Computed values

At the PBEsol level, ScNbSn4 (F222) shows a density of states within about 0.2 eV of the Fermi level of 0.411 states/eV per atom.
According to PBE, B2 NiAl (Pm-3m) (at 12 GPa) has a density of states within about 0.2 eV of the Fermi level of 0.389 states/eV per atom and a mean Fermi velocity of 7.613 10⁵ m/s.
At the RPBE level, Lu6AuCd (Pm-3) (at 6 GPa) shows a density of states within about 0.2 eV of the Fermi level of 1.061 states/eV per atom.
According to AM05, Fe2IrPd3Ni2 (Pmmm) has a density of states within about 0.2 eV of the Fermi level of 0.843 states/eV per atom, a spin polarisation near the Fermi level of -27.94 % and a largest spin moment on one atom of 3.093 μB.
According to PBE+D3(BJ), body-centered tetragonal In has a density of states within about 0.2 eV of the Fermi level of 0.454 states/eV per atom, a mean Fermi velocity of 14.88 10⁵ m/s, an elastic constant C11 of 48.83 GPa, an elastic constant C12 of 34.81 GPa, an elastic constant C13 of 38.70 GPa and an elastic constant C33 of 45.34 GPa. As measured, In (I4/mmm) has a C11 of 45.35 GPa (bct, single crystal, 300 K), a C12 of 39.4 GPa (tetragonal, single crystal, 300 K, adiabatic), a C13 of 41.5 GPa (body-centered tetragonal, single crystal, 298 K, adiabatic) and a C33 of 44.4 GPa (single crystal, 293 K).
According to RPBE+D3, hcp Mg (at 8 GPa) has a density of states within about 0.2 eV of the Fermi level of 0.376 states/eV per atom.
According to PBE, PtNi3AuZn3 (P-4m2) (under biaxial strain of -0.8% in the (100) plane) (remark: doubtful: the average over energy may be far from the value at the Fermi level itself, and can even change the other way) has a density of states within about 0.2 eV of the Fermi level of 0.661 states/eV per atom.
At the LDA level, LiMo3Se6 (P-3m1) shows a density of states within about 0.2 eV of the Fermi level of 0.538 states/eV per atom.
According to rev-vdW-DF2, VWS3Se (P3m1) has a density of states within about 0.2 eV of the Fermi level of 0.382 states/eV per atom, a spin polarisation near the Fermi level of -40.54 % and a largest spin moment on one atom of 0.668 μB.
At the PBE level, Fe2Co2N (P4/mmm) (at 2.5 GPa) shows a density of states within about 0.2 eV of the Fermi level of 0.868 states/eV per atom and a largest spin moment on one atom of 2.199 μB.
According to PBEsol, IrPtSi2 (Pmm2) has a density of states within about 0.2 eV of the Fermi level of 0.381 states/eV per atom and a mean Fermi velocity of 4.970 10⁵ m/s.
According to r2SCAN, NbTi5C2N2 (C2) (under biaxial strain of -2% in the (001) plane) has a density of states within about 0.2 eV of the Fermi level of 0.561 states/eV per atom, an energy relative to the unstrained cell of 14.59 meV/atom and a mean in-plane stress, positive in tension of -10.02 GPa.
At the r2SCAN level, Hf2Zr2NbC3N2 (Imm2) (under biaxial strain of -3% in the (100) plane) shows a density of states within about 0.2 eV of the Fermi level of 0.233 states/eV per atom, an energy relative to the unstrained cell of 42.51 meV/atom and a mean in-plane stress, positive in tension of -19.63 GPa.
According to LDA, CaAl2Ge2 (P-3m1) (uniaxial strain ε = +0.8% along [0001]) has a density of states within about 0.2 eV of the Fermi level of 0.117 states/eV per atom, an energy relative to the unstrained cell of 0.432 meV/atom and a uniaxial stress, positive in tension of 0.779 GPa.
According to LDA, MnSiSb2 (P3m1) (under biaxial strain of -1.5% in the (0001) plane) has a density of states within about 0.2 eV of the Fermi level of 0.603 states/eV per atom, a mean Fermi velocity of 3.273 10⁵ m/s, a spin polarisation near the Fermi level of -49.76 %, a largest spin moment on one atom of 3.012 μB, an energy relative to the unstrained cell of 2.490 meV/atom and a mean in-plane stress, positive in tension of -1.015 GPa.
At the rev-vdW-DF2 level, ordered Ta0.5Nb0.5C (P-6m2) (shear strain of +3% between the [11-20] and [1-100] directions) shows a density of states within about 0.2 eV of the Fermi level of 0.811 states/eV per atom and a mean Fermi velocity of 3.418 10⁵ m/s.